Simulation summary

We ran HSE on W3ZrTi2N6 in P4/mmm and found that its mean atomic volume is 10 Å³ per atom.